Computed values

(110)-oriented IrLaP surface (I41md, tetragonal), film 5.8 angstroms in thickness by PBEsol => electron work function 3.29 eV
ordered Ga0.75Al0.25P (P3m1, trigonal), neutral aluminum-on-gallium antisite defect (site 3 of 3), 32-atom simulation cell by PBEsol => average nearest-neighbor outward relaxation at the defect site 0.004 Å, maximum host-atom displacement 0.005 Å
C4NbTa2Ti (Cmmm, orthorhombic), boron incorporated on the carbon sublattice (next to 1 Nb, 4 Ta and 1 Ti), 6.25% B doping by r2SCAN => cell parameter a 6.292 Å, b-axis lattice constant 8.896 Å, lattice parameter c 3.144 Å, mean dopant-site bond length (CN = 6) 2.236 Å, change in cell volume per atom 0.546 %
PdAuSn8 (C222) by MACE-MPA-0 (machine-learned potential) => G_H 9.89 GPa, Hill Young's modulus E_H 27.91 GPa
(101)-oriented CuO surface (P42/mmc, tetragonal), film 7.6 angstroms in thickness by vdW-DF-cx => D(E) averaged from about 0.2 eV below to about 0.2 eV above E_F 0.696 states/eV per atom
ClCrP (P3m1, trigonal) by LDA => theoretical bandgap energy 0.23 eV
(100)-oriented HfN6Ti3Zr2 surface (C2/m, monoclinic), film 4.7 angstroms in thickness by SevenNet-0 (machine-learned potential) => specific surface energy 2.28 J/m²
B3H3K (Fm-3m, cubic), strontium incorporated on the potassium sublattice, 1 of 8 replaced by PBEsol (remark: doubtful: the moment doesn't fit the electron count, so bands are partly filled on this k-mesh) => theoretical maximum gap around the Fermi energy 4.280 eV, theoretical electronic gap between occupied and empty levels 0.000 eV